compound  symmetry  system  lab value  functional  remark  calculated bandgap energy [eV]
Sn3SeS5  P3m1  (0001)-plane biaxial strain: -0.75%  -  HSE06+D3(BJ)  -  1.55
Rb2AuBr (rubidium gold bromide)  P4/mmm  -  -  HSE06  -  1.91
BAlAs2  Pmm2  -  -  HSE06  -  0.79
K3NaS2  P-4m2  -  -  LDA  -  1.99
NaAlS2 (sodium aluminum sulfide)  C2/c  in the InAlS2 lattice  -  LDA  -  2.72
MgO (magnesium oxide)  -  -  band gap = 8.0 eV (rock-salt, approximate value)  HSE06@PBE  -  6.52
wurtzite CdS  P63mc  +1.5% biaxial strain in the (0001) plane  unstrained CdS (P63mc): band gap = 2.42 eV (bulk)  LDA  -  1.01
NbPtIn  F-43m  -  -  PBE0  -  1.65
Ca-Sn compound Ca3Sn  Pm-3m  -  -  HISS  -  0.00
AgAlC4N4  P-43m  -  -  r2SCAN  -  4.21
Ba2HfMnO6 (barium hafnium manganese oxide)  Fm-3m  -  -  PBEsol  not the ground state  1.35
SnVSe2Te2  P3m1  -  -  HSE06  -  0.00
ScAl3N4 (scandium aluminum nitride)  Pm  (100) in-plane biaxial strain of +3%, no out-of-plane cell relaxation  -  vdW-DF2  -  3.12
SiAsS  P-1  under uniaxial strain of +2.4% in the [100] direction  -  GLLB-SC  -  2.11
BiSbTe5  Cm  under uniaxial strain of -2% in the [010] direction  -  HSE06+D3(BJ)  -  0.90
RbCdInCl6  P312  -  -  HSE06  -  5.04
WGe2 (tungsten germanide)  I4/mmm  under uniaxial strain of -1% in the [110] direction  -  HSE06  -  0.00
Hg2Zn2SSe3  R3m  -  -  HSE06  -  0.60
Sc3InGa2N6 (scandium indium gallium nitride)  Pmmm  -  -  r2SCAN  -  0.56
Rb4SeTe  P4/mmm  -  -  evGW@r2SCAN  -  4.05
SrPdO3 (strontium palladium oxide)  C2/m  (010) in-plane biaxial strain of +2%, no out-of-plane cell relaxation  -  HSE06  -  3.04
Hf6NiGe2 (hafnium nickel germanide)  P-62m  under uniaxial strain of +0.5% in the [0001] direction  -  r2SCAN+SOC  -  0.00
Pb2GeSe2Te  P3m1  in the Pb2SnSe2Te lattice  -  LDA  -  0.48
monoclinic NiP2  -  -  optical gap = 0.73 eV (300 K, direct)  LDA  -  0.24
Sr-Ag-In compound Sr2Ag3In  Cm  external pressure of 2 GPa  -  HSEsol+SOC  -  0.00
BaPb2I6 (barium lead iodide)  R-3m  -  -  HISS  -  3.16
CsK3H4  I4/mmm  -  -  HSE06  -  3.51
TiFeB2 (titanium iron boride)  Amm2  -  -  HSE06  -  0.00
Ti-Ni-Cu-Al compound TiNiCuAl  P-6m2  -  -  optB88-vdW  -  0.00
ZnAsTe  Pmn2_1  -  -  r2SCAN+rVV10  -  0.00
AlYO3  R-3  -  -  DD-PBE0  -  7.24
Zr-Ti-Au compound Zr2TiAu  P4/mmm  -  -  PBEsol+DMFT  -  0.00